formula	symmetry	system	method	remark	result
HfWN	P31m	+1.6% biaxial strain in the (11-20) plane	SevenNet-0 (machine-learned potential)	-	energy relative to the unstrained structure 6.684 meV per atom; half-trace of the in-plane stress tensor (compression negative) 4.792 GPa
H (hydrogen)	I4/mmm	under uniaxial strain of -1.2% in the [001] direction	rev-vdW-DF2	-	energy relative to the unstrained structure 0.146 meV per atom; uniaxial stress σ (positive in tension) -0.031 GPa
CPb₃	P4̄m2	biaxially strained by +1% in the (001) plane	DFT-PBE	doubtful	energy relative to the unstrained structure 1.136 meV per atom
ordered Ge₀.₅Si₀.₅O₂	Cmmm	+1.12% shear deformation between [001] and [100]	PBE+D3(BJ)	-	energy relative to the unstrained structure 0.699 meV per atom; shearing stress 2.274 GPa
Ag₃AsSe₃	R3c	biaxially strained by +0.5% in the (0001) plane	PET-OMAD-S (machine-learned potential)	-	energy relative to the unstrained structure 0.168 meV per atom; half-trace of the in-plane stress tensor (compression negative) 0.254 GPa
AuBe5-type ZrNi₅	-	biaxially strained by -0.8% in the (111) plane	EAM (force field)	-	energy relative to the unstrained structure 1.275 meV per atom; half-trace of the in-plane stress tensor (compression negative) -2.202 GPa
Cd₃Mg₄S₄Se₃	R3m	biaxially strained by +2.4% in the (112̄0) plane, cell otherwise fixed	PET-OMat-S (machine-learned potential)	-	energy relative to the unstrained structure 10.12 meV per atom; half-trace of the in-plane stress tensor (compression negative) 2.475 GPa
YSc₂Al₂N₅	R3m	biaxially strained by +1.5% in the (101̄0) plane	DFT-PBE	-	energy relative to the unstrained structure 5.991 meV per atom; half-trace of the in-plane stress tensor (compression negative) 5.826 GPa
Pb₃Sn₂Se₂Te₃	I4mm	under uniaxial strain of +3% in the [110] direction	DFT-PBE	-	energy relative to the unstrained structure 8.364 meV per atom; uniaxial stress σ (positive in tension) 2.597 GPa
Fe₃Co₆InAl₂	Immm	biaxially strained by -3.6% in the (001) plane, cell otherwise fixed	DFT-PBEsol	doubtful	energy relative to the unstrained structure 52.02 meV per atom
Ti₁₂In₂TlSn	P6̄m2	under uniaxial strain of +1.5% in the [0001] direction	PW91	doubtful: it includes the strain energy of another functional's geometry	energy relative to the unstrained structure -1.604 meV per atom
gamma-GaSe	R3m	+2.4% biaxial strain in the (0001) plane	DFT (LDA)	-	energy relative to the unstrained structure 9.090 meV per atom; half-trace of the in-plane stress tensor (compression negative) 2.616 GPa
Au₂AsPO₈	C2	biaxially strained by +1% in the (001) plane	SevenNet-l3i5 (machine-learned potential)	-	energy relative to the unstrained structure 0.444 meV per atom; half-trace of the in-plane stress tensor (compression negative) 0.446 GPa
Ag₂GeO₂	C2/c	+3% uniaxial deformation along [001], cell otherwise fixed	MACE-MPA-0 (machine-learned potential)	-	energy relative to the unstrained structure 4.529 meV per atom; uniaxial stress σ (positive in tension) 2.730 GPa
ordered W₀.₅Mo₀.₅S₂	-	2D slab, biaxial strain ε_∥ = +1%	GFN1-xTB (tight binding)	-	energy relative to the unstrained structure 2.299 meV per atom; mean normal membrane stress (tension positive) 1.184 N/m
TiMoS₄	P6̄m2	+0.75% shear deformation between [112̄0] and [11̄00]	r²SCAN+D3(BJ)	-	energy relative to the unstrained structure 0.211 meV per atom; shearing stress 0.494 GPa